| Crystal | Case | Theory | Remark | Core-level Al 2p3/2 binding energy (from the vacuum level of the adsorbate-free surface, calibrated to one measured line) [eV] |
|---|---|---|---|---|
| bare amorphous Al2O3 | surface Al atom (bonded to 4 O; 2.4 Å below the adsorbate-free surface's top heavy atom) beside reacted HfCl4 (split into Cl3Hf (on Al and O) and Cl (on Al)), coverage 0.90 per nm² | PBEsol ΔSCF on r2SCAN+rVV10 geometries | its lab check passed, but had no case like this; one small patch, and a learned potential made the glass; its calibration, in a metal, may not carry over; other products may be lower | 80.18 |